First-principles data

AgZn4Al2 (space group C2/m), on the lattice of MgZn4Al2 by hybrid DFT (HSE06) (remark: doubtful) → density of states N(E) averaged over approximately E$_{F}$ ± 0.2 eV 0.310 states/eV per atom
CoPtGeSi (space group Pmc2$_{1}$) by DFT (PBEsol) (remark: without LO-TO splitting) → highest Γ-point phonon frequency 418 1/cm
InAlAsP (space group P-4m2) by DFT (LDA) → calculated minimum direct energy gap 0.818 eV
Sr$_{2}$NiAu$_{3}$Zn$_{4}$ (space group Amm2) by hybrid DFT (HSE06) → calculated electronic band gap 0.0 eV
HfTi$_{2}$GeO$_{8}$ (space group Cmmm) by DD-RSH-CAM → calculated minimum direct energy gap 4.405 eV
HfTaZn$_{2}$ (space group P4/mmm) by SCAN → density of states N(E) averaged over approximately E$_{F}$ ± 0.2 eV 0.561 states/eV per atom, average electron speed at the Fermi level 4.689 10⁵ m/s
GaBP$_{2}$ (space group P-4m2) by DFT (PBEsol) → lowest ω$_{opt}$(Γ) (< 0 if imaginary) 163.2 1/cm
ZrTi$_{5}$O$_{3}$ (space group P31m) by SevenNet-0 (machine-learned potential) (remark: without LO-TO splitting) → highest Γ-point phonon frequency 423 1/cm
KFePb$_{2}$O$_{6}$ (space group R3) by MACE-MPA-0 (machine-learned potential) (remark: not the ground state; doubtful: it relaxed to a cell whose proportions differ from the given one's by over 8%) → c$_{44}$ 33.13 GPa, VRH Poisson's ratio 0.314, longitudinal wave velocity of the polycrystalline aggregate 4.336 km/s, v$_{t}$ (polycrystal) 2.259 km/s, elastic Debye temperature θ$_{D}$ 308.0 K
GaAlTe$_{2}$ (space group P-6m2) by DFT (LDA) → atomic volume 29 Å3/atom
monoclinic Cu$_{2}$SiS$_{3}$ by hybrid DFT (HSE06) → formation energy -0.6 eV atom⁻¹
KCaBr$_{3}$ (space group Cmcm) by PET-OMat-S (machine-learned potential) → lowest ω$_{opt}$(Γ) (< 0 if imaginary) 36.15 1/cm
alpha-V$_{2}$O$_{5}$ (space group Pmmn), +3% biaxial strain in (100), no Poisson relaxation by PBEsol0 → calculated electronic band gap 4.2 eV; vs measured: unstrained V2O5 (Pmmn): band gap = 2.3 eV
BaCa$_{3}$BiTe$_{2}$Br (space group Immm) by DFT (PBEsol) (remark: doubtful) → electron band mass 0.35 m0
CaCo$_{2}$SiPb (space group I4mm) by MACE-MPA-0 (machine-learned potential) → atomic volume 18 Å3/atom
VMoSe$_{3}$Te (space group P3m1) by r²SCAN+D3(BJ) → magnetic moment per atom 0.2 μB/atom
Co$_{2}$CuAl$_{3}$ (space group C2/m) by MACE-MPA-0 (machine-learned potential) → elastic Debye temperature θ$_{D}$ 536.2 K
Sn$_{3}$GeC$_{2}$Pb$_{2}$ (space group R3m) by PET-MAD-S 1.6 (machine-learned potential) → formation energy 0.7 eV atom⁻¹
ScZr$_{2}$Al$_{6}$ (space group P6/mmm) by DFT (PBEsol) → atomic volume 18 Å3/atom
Rb$_{2}$K$_{2}$Au$_{4}$Se$_{3}$S (space group Imm2) by TASK → orientationally averaged effective hole mass (harmonic average) 1.007 m0
tetradymite-type Bi$_{2}$Te$_{2}$Se, uniaxial strain ε = +3% along [1-100] by optB86b-vdW → strain-induced change in total energy 4.531 meV per atom, σ$_{uniaxial}$ (tensile > 0) 1.498 GPa
SnO (space group Pmn21) by hybrid DFT (HSE06) → calculated minimum direct energy gap 2.775 eV; vs measured: SnO (P4/nmm): smallest direct gap = 2.27 eV
Sr$_{2}$EuAl (space group P4mm) by hybrid DFT (HSE06) → density of states N(E) averaged over approximately E$_{F}$ ± 0.2 eV 0.566 states/eV per atom, spin polarization near the Fermi level -2.05 %, Hill-averaged shear modulus G$_{H}$ 13.01 GPa, VRH Young's modulus 31.28 GPa, c$_{11}$ 37.65 GPa, c$_{12}$ 5.49 GPa
CoSe (space group P6$_{3}$/mmc) by hybrid DFT (HSE06) → density of states N(E) averaged over approximately E$_{F}$ ± 0.2 eV 0.338 states/eV per atom, average electron speed at the Fermi level 6.411 10⁵ m/s